Simulation summary

Calculations on Cr on Mo's site beside an adatom of H in free-standing monolayer 2H-MoS2 with r2SCAN+rVV10 (remark: a lower bound, as the guest's own compounds aren't counted; not checked against measurements) yield a formation energy of the neutral defect in the Mo-rich limit, with Cr and H chemical potentials taken from bcc Cr and gaseous H2 of 1.85 eV and a formation energy of the neutral defect in the S-rich limit, with Cr and H chemical potentials taken from bcc Cr and gaseous H2 of -0.92 eV.
With r2SCAN+rVV10, we obtain for Ge on N's site in free-standing monolayer h-BN (remark: depends on the cell's size; not checked against measurements) a formation energy when neutral (from diamond-structure Ge and N2 gas) of 7.94 eV.
With rev-vdW-DF2, we obtain for an adatom of H on free-standing monolayer MoSi2N4 (remark: depends on the cell's size; not checked against measurements) an E_form (neutral, from H2 gas) of 1.61 eV.
With rev-vdW-DF2, we obtain for free-standing puckered GeS ML with Ga at one Ge site (remark: not checked against measurements) a formation energy when neutral (from solid Ga and diamond-structure Ge) of 0.27 eV.
With r2SCAN+rVV10, we obtain for interstitial Li inside the layer in free-standing monolayer 2H-MoSe2 (remark: the same atoms are lower as another defect; not checked against measurements) an E_f(q = 0), μ_Li = μ(bcc Li) of 2.72 eV.
With HSE06, we obtain for W_i within the layer of freestanding monolayer WSe2 (2H phase) under a biaxial tensile strain of 4% (remark: not checked against measurements) an E_f(q = 0), μ_W = μ(bcc W) of 3.07 eV, an energy of formation when neutral, tungsten-rich environment of 3.07 eV and an energy of formation when neutral, selenium-rich environment of 4.87 eV.
Calculations on Se monovacancy in a freestanding 1T-phase ZrSe2 monolayer with rev-vdW-DF2 (remark: depends on the cell's size; not checked against measurements) yield a neutral-state formation energy with the Se chemical potential set to elemental solid Se of 2.20 eV, an energy of formation when neutral, zirconium-rich environment of 0.25 eV and an energy of formation when neutral, selenium-rich environment of 2.20 eV.
With HSE06, we obtain for F substituting for S in free-standing monolayer GaS (remark: not checked against measurements) a zero-charge formation energy from gaseous F2 and α-S of -0.49 eV.
Calculations on C on the S sublattice in 2D Janus WSSe (2H, free-standing monolayer) with HSE06 (remark: not checked against measurements) yield a formation energy when neutral (from graphite and α-S) of 3.93 eV.
With rev-vdW-DF2, we obtain for N_S defect in a free-standing 1T-ZrS2 monolayer (remark: depends on the cell's size; not checked against measurements) a zero-charge formation energy from gaseous N2 and α-S of 1.43 eV.
With r2SCAN+rVV10, we obtain for Au_S defect in a free-standing 1T-HfS2 monolayer (remark: depends on the cell's size; a lower bound, as the guest's own compounds aren't counted; not checked against measurements) an energy of formation when neutral, hafnium-rich, taking gold from its fcc crystal of 0.47 eV and an energy of formation when neutral, sulfur-rich, taking gold from its fcc crystal of 3.07 eV.
Calculations on substitutional Mn–S vacancy complex, with Mn at the W site, in freestanding monolayer 2H-WS2 with HSE06 (remark: a hybrid suits the metal reservoir poorly; not checked against measurements) yield a formation energy when neutral (from α-Mn, bcc W and α-S) of 4.66 eV.
Calculations on Te_Se defect in a free-standing 1T-SnSe2 monolayer with HSE06 (remark: not checked against measurements) yield a formation energy of the neutral defect relative to solid Te and solid Se of 0.52 eV.
Calculations on Ge_Sn defect in a free-standing 1T-SnS2 monolayer with r2SCAN+rVV10 (remark: a lower bound, as the guest's own compounds aren't counted; not checked against measurements) yield a formation energy of the neutral defect under Sn-rich conditions, with μ_Ge referenced to diamond-structure Ge of 0.90 eV and a formation energy of the neutral defect under S-rich conditions, with μ_Ge referenced to diamond-structure Ge of -0.48 eV.
With HSE06, we obtain for single Au adatom on a freestanding 1T-PtSe2 monolayer (remark: a hybrid suits the metal reservoir poorly; not checked against measurements) a zero-charge defect formation energy, bulk fcc gold reservoir of 2.00 eV.
With r2SCAN+rVV10, we obtain for O2 on Se's site in free-standing monolayer 1T-HfSe2 (remark: depends on the cell's size; the same atoms are lower as another defect; not checked against measurements) an E_form (neutral, O2(g) and Se(s) reservoirs) of -4.53 eV.
With HSE06, we obtain for Mo on the S sublattice in 2D Janus MoSSe (2H, free-standing monolayer) (remark: not checked against measurements) an E_f(q = 0) relative to bcc Mo and α-S of 5.14 eV.
With r2SCAN+rVV10, we obtain for free-standing 2H-MoTe2 monolayer with Au at the Mo site (remark: a lower bound, as the guest's own compounds aren't counted; not checked against measurements) an energy of formation when neutral, molybdenum-rich, taking gold from its fcc crystal of 3.40 eV and an energy of formation when neutral, tellurium-rich, taking gold from its fcc crystal of 2.74 eV.
Calculations on Zn substituting for Ga in free-standing monolayer GaSe with rev-vdW-DF2 (remark: a lower bound, as the guest's own compounds aren't counted; not checked against measurements) yield a formation enthalpy of the neutral defect, ΔHf(q = 0), Ga-rich, Zn chemical potential set by hcp Zn of 0.85 eV and a formation enthalpy of the neutral defect, ΔHf(q = 0), Se-rich, Zn chemical potential set by hcp Zn of -0.21 eV.
With r2SCAN+rVV10, we obtain for Te_S defect in a free-standing 1T-PtS2 monolayer (remark: a lower bound, as the guest's own compounds aren't counted; not checked against measurements) an E_form (neutral, Pt-rich, solid Te reservoir) of -0.22 eV and an E_form (neutral, S-rich, solid Te reservoir) of 0.33 eV.
With r2SCAN+rVV10, we obtain for free-standing pentagonal PdS2 ML with Pt on one Pd site (remark: a lower bound, as the guest's own compounds aren't counted; not checked against measurements) an energy of formation when neutral, sulfur-rich, taking platinum from its fcc crystal of -0.76 eV and an energy of formation when neutral, palladium-rich, taking platinum from its fcc crystal of -0.12 eV.
With rev-vdW-DF2, we obtain for free-standing puckered GeSe ML with C at one Se site (remark: a lower bound, as the guest's own compounds aren't counted; not checked against measurements) a formation energy in the neutral charge state in the Ge-rich limit, with C referenced to graphite of 3.67 eV and a formation energy in the neutral charge state in the Se-rich limit, with C referenced to graphite of 3.97 eV.
With HSE06, we obtain for free-standing puckered SnSe ML with Bi at one Se site (remark: not checked against measurements) a formation energy of the neutral defect relative to solid Bi and solid Se of 1.95 eV.